First-principles data

[PBEsol (partly with r2SCAN force constants) + T-matrix and Boltzmann transport] wurtzite GaN, P substitutional on N (PN), defect conc. 1E20/cm³, charge 0 (remark: the same calculation in r2SCAN missed its lab check): mean phonon-defect scattering rate from the force-constant change alone (1 THz) = 0.027 ns⁻¹, mean phonon-defect scattering rate from the force-constant change alone (1.5 THz) = 0.15 ns⁻¹, mean phonon-defect scattering rate from the force-constant change alone (2 THz) = 0.58 ns⁻¹, mean phonon-defect scattering rate from the force-constant change alone (3 THz) = 6.1 ns⁻¹, mean phonon-defect scattering rate from the force-constant change alone (4 THz) = 58 ns⁻¹, mean phonon-defect scattering rate from the force-constant change alone (6 THz) = 37 ns⁻¹
[hybrid DFT (HSE06)] monoclinic Ga₂O₃, Ptᵢ diffusion, path: the lowest for long-range travel along one line, charge 0 (remark: not checked against measurements): lowest principal value of the saddle's elastic dipole less the ground state's orientation average (positive if it expands the crystal) = -1.1 eV, middle principal value of the saddle's elastic dipole less the ground state's orientation average (positive if it expands the crystal) = 2.0 eV, highest principal value of the saddle's elastic dipole less the ground state's orientation average (positive if it expands the crystal) = 7.3 eV
[rev-vdW-DF2//r2SCAN+rVV10] bare W(110), reaction Ta(NtBu)(NMe2)3 → C10H26N4Ta* + H* (by C-H scission; Ta(NtBu)(NMe2)3 = (tert-butylimido)tris(dimethylamido)tantalum) at a full inhibitor layer of butanethiol (bound by BuSH → C4H9* + S* + ½ H2; 2.7 per nm²), less one molecule per cell,, 1.48 nm² cell (remark: not checked against measurements; an unconfirmed saddle; the inhibitors move aside, over an unknown barrier): transition-state energy (relative to the separated reactants) = 0.01 eV, activation barrier (from the adsorbed state) = 0.78 eV, shift of the transition-state energy by the inhibitor (inhibited less uninhibited surface, each at its best site) = 3.39 eV
[HSE06-D3(BJ)//r2SCAN+rVV10] alpha-cristobalite SiO₂ (101) surface, single silanol coverage 4.9 /nm², reaction O-SiMe3* + Sn(NMe2)4 → O-Sn(NMe2)3* + SiMe3(NMe2) (inhibitor's displacement; following O-H* + SiMe3(NMe2) → O-SiMe3* + HNMe2; the grafted Si is bonded to one O of the surface), 1.63 nm² slab cell (remark: not checked against measurements): adsorption energy before reaction (negative if bound) = -1.35 eV, reaction energy (from the separated reactants to the separated products) = -0.37 eV, reaction energy (from the separated reactants to the separated products, at the best site found) = -0.45 eV, reaction energy (from the separated reactants to the adsorbed products, before desorption) = -0.03 eV
[PBE0-D3(BJ)//ωB97X-D3(BJ)] gaseous Ga(NCO)3, name: tris(isocyanato)gallium (remark: not checked against measurements): vertical ionization energy = 10.92 eV, adiabatic ionization energy = 10.74 eV, vertical electron affinity = 0.46 eV, adiabatic electron affinity = 2.15 eV, anion vertical detachment energy = 3.51 eV
[ωB97M-V/C-PCM//B3LYP-D4] reaction of water with Ge(OH)₃-OSiH₃ (SiGe oxide cluster model) that breaks the Ge–O bond in aqueous solution, microsolvated by 3 additional waters, in pure water, associative channel, not the lowest located (remark: this method missed its lab check): Gibbs energy barrier at 25 °C (largest rise from the reactants or any minimum reached first) = 59.1 kJ/mol
[PBEsol on r2SCAN geometries] TiSi2 in Fddd, Au on Ti's site (remark: not checked against measurements): solution energy (against bulk Au and bulk Ti) = 2.94 eV
[r2SCAN+rVV10] bare ruthenium(0001), reaction [C5HF6O2]* + Hf(NMe2)4 → NMe2* + [C5HF6O2]Hf(NMe2)3* (Hf(NMe2)4 = tetrakis(dimethylamido)hafnium) at a full inhibitor layer of hexafluoroacetylacetone (enol) (bound by Hhfac → C5HO2F6* + ½ H2; 2.5 per nm²), lateral cell area: 1.57 nm² (remark: not checked against measurements; from a constrained structure, not a true saddle): transition-state energy (relative to the separated reactants) = 2.15 eV, activation barrier (from the adsorbed state) = 3.02 eV
[DFT (r2SCAN)] Cl substituting for Al at the metastable form of the Σ5 (310)[001] symmetric tilt grain boundary in θ-CuAl2, substituting for Al 1.7 Å from the boundary plane, one solute atom per 0.91 nm² (remark: not checked against measurements; a lower structure may exist; the solute relaxes over 1 Å off that site): segregation energy from a substitutional site in bulk CuAl2 (negative if bound) = -0.80 eV
[r2SCAN+rVV10] InCl₃ on mono-H-terminated Si(100)-(2×1), both dimer atoms carrying one H each, undissociated, 0.85 molecules/nm² (remark: at best metastable, as a reacted form is lower in r2SCAN+rVV10): net Bader charge on the adsorbate = -0.13 e, vacuum level shift on adsorption = 0.65 eV
[ωB97X-D3(BJ)] gas-phase abstraction Rh(acac)(cod) + H → Rh(cyclo[CH2CH2CHCHCH2CHCHCH])(acac) + H2, acac: acetylacetonate, cod: 1,5-cyclooctadiene: Hirshfeld charge on the Rh in the first product = 0.35 e, H-H distance (new bond in the second product) = 0.76 Å, H-H Mayer bond order (new bond in the second product) = 1.00
[DFT-PBEsol] SrTl in No. 221, after r2SCAN structural relaxation: ballistic conductance per area (across the (001) plane) = 0.457 ×10¹⁵ S/m², ballistic conductance per area (across the (110) plane) = 0.554 ×10¹⁵ S/m², ballistic conductance per area (across the (111) plane) = 0.601 ×10¹⁵ S/m²
[r2SCAN+rVV10 with HSE06 band edges] 2H-WSe₂ in No. 194, Ni at an interstitial site (Niᵢ), μ_i = μ_i(pure element) for every species (remark: a lower state may be missing; not checked against measurements): formation energy with Fermi level in mid gap = 1.14 eV, most stable charge with Fermi level in mid gap = 0.00 e
[r2SCAN+rVV10] a free-standing (001) film of 6 cation layers cut from polar orthorhombic (Pca21) ZrO2, polar axis c, with 1 × (O replaced by NH) on each face per 27 Å² cell, faces named by its polarization as cut (remark: not checked against measurements; the film left that phase as it relaxed, and what it became depends on the search): change from the bulk in the spacing between cation layers 1 and 2 (counted from the polarization's positive face) = 4.0 %, change from the bulk in the spacing between cation layers 2 and 3 (counted from the polarization's positive face) = 4.3 %, change from the bulk in the spacing between cation layers 3 and 4 (counted from the polarization's positive face) = 4.0 %, change from the bulk in the spacing between cation layers 4 and 5 (counted from the polarization's positive face) = 4.3 %, change from the bulk in the spacing between cation layers 5 and 6 (counted from the polarization's positive face) = 4.0 %
[r2SCAN+rVV10] (0001) face of beta-Si₃N₄ carrying 6.0 NH₂ sites and 6.0 NH sites per nm², gain peak (mostly the symmetric C-H stretch of CH3 bonded to O) in the infrared difference spectrum (after less before, reacting groups only, field normal to the surface, 20 cm-1 line width) of the step N-H* + Hf(OMe)4 → N-Hf(OMe)3* + MeOH, lateral cell size 1.5 nm² (remark: not checked against measurements; the product may have lower forms): infrared intensity gained (per cell, as that of one line of the same height) = 100 km/mol
[hybrid DFT (HSE06)] AgCd in Pm-3m (remark: not checked against measurements; the lattice has imaginary phonons at 295 K in one or more functionals): ballistic conductance per area (across the (001) plane) = 0.818 ×10¹⁵ S/m², ballistic conductance per area (across the (110) plane) = 0.797 ×10¹⁵ S/m², ballistic conductance per area (across the (111) plane) = 0.847 ×10¹⁵ S/m², ballistic conductance per area (mean over all planes) = 0.818 ×10¹⁵ S/m²
[PBEsol (partly with r2SCAN force constants) + T-matrix and Boltzmann transport] C in Fd-3m, Ni on C's site, charge -1, 3 unpaired electrons, no free-carrier scattering, 1e20 defects/cm³ (remark: the same calculation in r2SCAN missed its lab check on dopants that give free carriers; leaves out scattering by the defect's spin or reorientation; from a small supercell, whose images affect the defect strongly): lattice thermal conductivity at 300 K (with only the defect's mass change) = 667 W/(m K), lattice thermal conductivity at 300 K (with only the defect's force-constant change) = 972 W/(m K)
[harmonic transition-state theory on r2SCAN+rVV10//rev-vdW-DF2] surface reaction HI(ads) + O(ads) → OH(ads) + I(ads) on Si-terminated IrSi(011) (b < a < c setting) (remark: the same calculation in rev-vdW-DF2 missed its lab check on barriers): log10 of the forward rate constant in s⁻¹ (200 °C, per site at unit coverages) = 12.6, log10 of the forward rate constant in s⁻¹ (300 °C, per site at unit coverages) = 12.6, log10 of the forward rate constant in s⁻¹ (400 °C, per site at unit coverages) = 12.7, log10 of the backward rate constant in s⁻¹ (300 °C, per site at unit coverages) = -9.6
[LAK on r2SCAN geometries] a-InGaZnO₄ model prepared by cooling at 3 K/ps, O atom (bonded to 2 In, 1 Ga and 1 Zn at 1.90 to 2.19 Å), pristine structure from quench run 3 (remark: such values missed their lab check; a learned potential made the glass; the sign means little, as η is near 1): quadrupole coupling C_Q of ¹⁷O = -2.09 MHz
[CCSD(T)//ωB97X-D3(BJ)] gas-phase ion-pair formation e⁻ + Ru(MeCp) → Ru⁺ + MeCp⁻ + e⁻ (remark: not checked against measurements; some of this molecule's thresholds have a large triples correction; an atom's spin-orbit lowering may be too small): thermochemical threshold energy at 0 K = 8.96 eV
[ωB97M-V/SMD//B3LYP-D4 with 12 explicit outer waters] aqueous [SbCl2(OH)(H2O)], seesaw, singlet: total intrinsic atomic orbital charge on the outer waters = 0.04 e
[DFT (r2SCAN)] Σ21 (111) twist grain boundary in fcc Au: radius of the largest interstitial hole, to the nearest nucleus = 2.13 Å
[r2SCAN + Boltzmann transport with a constant mean free path] YNb₆Sn₆ in No. 191, after r2SCAN structural relaxation (remark: this method missed its lab check; the bands' parts of the mean Hall coefficient nearly cancel, so unequal scattering could change even its sign): ordinary weak-field Hall coefficient at 295 K (negative if electron-like) (field along a) = -6.60 ×10⁻¹⁰ m³/C, ordinary weak-field Hall coefficient at 295 K (negative if electron-like) (field along c) = 18.6 ×10⁻¹⁰ m³/C, ordinary weak-field Hall coefficient at 295 K (negative if electron-like) (averaged over directions) = 1.81 ×10⁻¹⁰ m³/C
[PBE0-D3(BJ) on r2SCAN+rVV10 geometries] amorphous SiBCN network in which 8% of the atoms are hydrogen (simulation cell Si₂₈B₂₄N₅₄C₈H₁₀), one triplet O2 molecule, at the bottleneck in one periodic cell, closest contact 1.92 Å between O of the gas and Si of the glass, opening centred 0.59 Å from the nearest atom of the undisturbed structure (remark: not checked against measurements; the glass is a bond-switching model; bonds of the glass change; the search can miss sites where the gas takes an electron or reacts; for the intact gas, which may also react with the glass; the gas reacts beyond the saddle; counted from a lower form of the glass; the gas is partly an ion, which semilocal DFT favours; some of the gas's spin passes to the glass; another electronic state may be lower): barrier to permeation (highest point of the easiest path through the glass, relative to the free gas) = 2.49 eV, barrier to diffusion (highest point of the easiest path through the glass, relative to the lowest site) = 2.63 eV